{"compound": "CuFeC₂O₆", "space_group": "R3̄", "method": "MACE-MPA-0 (machine-learned potential)", "lowest optical phonon frequency at Γ (imaginary shown as negative) [cm⁻¹]": 97.33}
{"compound": "Mg2AsCl", "space_group": "R3m", "method": "vdW-DF", "lowest optical phonon frequency at Γ (imaginary shown as negative) [cm⁻¹]": 47.70}